According to PBEsol, BiMn2I (#156) has a calculated band gap of 0.38 eV.